Simulation summary

Q: What does TM give for Al₆Ti in C2/m?
A: The computed band gap is 0.00 eV.

Task: estimate the hybrid DFT (HSE06) result for a (010) film of CaO3 (about 9 Å thick).
Answer: computed band gap 4.75 eV

Task: estimate the HISS result for ordered In₂BiSe₀.₂₅S₀.₇₅ in C222.
Answer: computed band gap 0.00 eV

Task: estimate the TM result for a (100) slab of CuPdBaSb₂ in P4/nmm (film 9.3 angstroms in thickness).
Answer: computed band gap 0.00 eV

Q: What does HSE03 give for an isolated sheet of HfSbTe₄ in C2/m (2L)?
A: The computed band gap is 0.00 eV.

Q: What does TM give for CaF2-type NiSi₂?
A: The computed band gap is 0.00 eV.

Task: estimate the DFT (LDA) result for an isolated sheet of NbZr₂Te₆ in C2/m (2L).
Answer: computed band gap 0.00 eV

Task: estimate the PBEsol+DMFT result for a (100) slab of CoTa₄Si in I422 (film 6.1 angstroms in thickness).
Answer: computed band gap 0.00 eV